{"formula": "NiAuSe2", "sg": "P2_1/m", "xc": "r²SCAN", "absolute value of the spin moment μS at the Ni site (SOC included) [μ_B]": 0.81}
{"formula": "NiAs-type MnSb", "sg": "P6_3/mmc", "xc": "r²SCAN", "Mn–Sb nearest-neighbor distance [angstrom]": 2.80}
{"formula": "La4AuTe3", "sg": "Cmmm", "xc": "r2SCAN+rVV10", "volume magnetization μ0M [T]": 0.028, "spin polarization of the density of states at the Fermi level [%]": -21}
{"formula": "C9H9Br3N2O3", "sg": "P-1", "xc": "r2SCAN+rVV10", "number of electrons in occupied 2p states per C atom": 2.5, "band center ε_2p − E_VBM of occupied C states [eV]": -5.50, "number of electrons in occupied 1s states per H atom": 0.6, "band center ε_1s − E_VBM of occupied H states [eV]": -5.91, "number of electrons in occupied 2p states per O atom": 4.5, "band center ε_2p − E_VBM of occupied O states [eV]": -3.96}
{"formula": "Sr2MnPd3Sb4", "sg": "P-4m2", "xc": "r²SCAN", "logarithmic volume derivative of the magnetic moment": 0.39, "incompressibility K [GPa]": 74.7}
{"formula": "Rb2PbSnBr6", "sg": "P2_1/c", "xc": "r2SCAN+rVV10", "ΔE_hull [meV per atom]": 25, "cohesive energy per atom [eV per atom]": 3.09, "density [g/cm^3]": 4.47, "E_form (SOC) [eV per atom]": -1.344}
{"formula": "FrYbCuS3", "sg": "Cmcm", "xc": "HSE", "maximum absolute local magnetic moment on Yb (atomic-sphere integration) [μ_B]": 0.97, "maximum absolute local magnetic moment on Cu (atomic-sphere integration) [μ_B]": 0.47, "maximum absolute local magnetic moment on S (atomic-sphere integration) [μ_B]": 0.15}
{"formula": "Pr2Ni12P7", "sg": "P-6", "xc": "r²SCAN", "mean net atomic charge of Pr from Bader analysis [e]": 1.54, "mean net atomic charge of Ni from Bader analysis [e]": 0.11, "mean net atomic charge of P from Bader analysis [e]": -0.63}
{"formula": "HfFe2P2", "sg": "P-3m1", "xc": "r²SCAN", "principal EFG component Vzz at the P site [×10²¹ V/m²]": 1.43, "electric field gradient asymmetry η at the phosphorus nucleus": 0.33}
{"formula": "CaY3Ir", "sg": "P2_1/m", "xc": "r²SCAN", "net spin magnetic moment including spin–orbit interaction [μB per formula unit]": 0.49}
{"formula": "LaNi4In", "sg": "F-43m", "xc": "r²SCAN", "Fermi-level DOS projected onto La 5d orbitals (per eV per La atom)": 0.13, "Fermi-level DOS projected onto La 4f orbitals (per eV per La atom)": 0.047, "Fermi-level DOS projected onto Ni 3d orbitals (per eV per Ni atom)": 0.58, "Fermi-level DOS projected onto In 5s orbitals (per eV per In atom)": 0.028, "Fermi-level DOS projected onto In 5p orbitals (per eV per In atom)": 0.24}
{"formula": "SrPuO2(TeO3)2", "sg": "C2/m", "xc": "HSE", "computed E_gap [eV]": 2.97}
{"formula": "Pd6AuIn", "sg": "C2/m", "xc": "r²SCAN", "mean interband ε″ (800–2500 nm)": 37}
{"formula": "Ni3Ir2Zn2", "sg": "C2/m", "xc": "r²SCAN", "elastic modulus c44 [GPa]": 99.5, "elastic modulus c55 [GPa]": 62.7, "elastic modulus c66 [GPa]": 124, "elastic modulus c15 [GPa]": -40.1, "elastic modulus c25 [GPa]": 0.1, "elastic modulus c35 [GPa]": 32.5}
{"formula": "SrAm2Ti2O7", "sg": "I4/mmm", "xc": "r2SCAN+U", "Ti quadrupolar coupling constant CQ (absolute value) [MHz]": 3.16, "highest Ti NQR frequency [MHz]": 0.677}
{"formula": "LaAuAl4Ge2", "sg": "R-3m", "xc": "r²SCAN", "maximum ρλ over the transport axes [×10⁻¹⁶ Ω m²]": 88.5}
{"formula": "RbSb2S4", "sg": "P-1", "xc": "r2SCAN+rVV10 shifted to the HSE06 gap", "computed absorption onset relative to the band gap [eV]": 0.56, "lowest photon energy with direct absorption coefficient α_dir ≥ 10 μm⁻¹ [eV]": 2.72, "589 nm absorption coefficient due to k-conserving transitions [per μm]": 0.00, "theoretical maximum power conversion efficiency of a 0.5 μm thick solar cell from direct absorption [%]": 10.6}
{"formula": "Hf2Te3Se", "sg": "P-3m1", "xc": "r2SCAN+rVV10", "ε2^inter(0.5 eV)": 3.4, "ε2^inter(0.75 eV)": 2.5, "ε2^inter(1 eV)": 4.6, "ε2^inter(1.25 eV)": 13, "ε2^inter(1.5 eV)": 19, "ε2^inter(2 eV)": 13}
{"formula": "Lu2Ir3Si5", "sg": "Ibam", "xc": "r²SCAN", "number of electrons in occupied 3p states per Si atom": 2.8, "normalized first moment of the occupied Si 3p projected density of states about EF [eV]": -4.50}
{"formula": "Ni3Cu", "sg": "Pmm2", "xc": "r²SCAN", "logarithmic volume derivative of the magnetic moment": 0.94, "incompressibility K [GPa]": 201}
{"formula": "Ca4Mg4Ru3H22", "sg": "P-43m", "xc": "HSE", "computed lowest direct bandgap [eV]": 3.89, "computed Eg^SOC [eV]": 3.85}
{"formula": "Bi4Cu4S9", "sg": "Pnma", "xc": "r²SCAN", "mean net atomic charge of Bi from Bader analysis [e]": 1.31, "mean net atomic charge of Cu from Bader analysis [e]": 0.53, "mean net atomic charge of S from Bader analysis [e]": -0.82}
{"formula": "ordered ZrSb0.25As0.5P0.25", "sg": "P-6m2", "xc": "r²SCAN", "maximum ρλ over the transport axes [×10⁻¹⁶ Ω m²]": 63.7}
{"formula": "La3Y2", "sg": "R-3m", "xc": "r²SCAN", "reflectivity for light of wavelength 450 nm [%]": 64, "reflectivity for light of wavelength 550 nm [%]": 65, "reflectivity for light of wavelength 633 nm [%]": 64, "reflectivity for light of wavelength 650 nm [%]": 64}